Calculated properties

[PBEsol] CaAgF₄ (No. 140): mean atomic volume = 14 Å³/atom